Calculated properties

Ag at the Σ7 (0001) twist grain boundary in hcp Ru, one solute atom per 1.33 nm² | RPBE (remark: the same calculation in r2SCAN missed its lab check) | segregation energy at the most stable site, relative to a substitutional site in bulk Ru (negative = favorable segregation) -0.71 eV